Simulation summary

ZnMn2Ge [P4/mmm] | r2SCAN+SOC | orbital magnetic moment of manganese with spins along c: 0.016 μB | orbital moment μL of Mn for spins parallel to the a axis: 0.011 μB
rhombohedral LaAlO3 [R-3c], Ca on La's site next to Ca on La's site | hybrid DFT (HSE06) (remark: shallow levels aren't counted) | lowest stable charge state q_min: -2 e